Computed values

- PbB2SnO6 (R-3): MACE-MPA-0 (machine-learned potential) softest optical mode frequency at q = 0 (negative if unstable) 78.50 cm⁻¹
- W3TaFe8 (P3m1): EAM (force field) softest optical mode frequency at q = 0 (negative if unstable) 88.82 cm⁻¹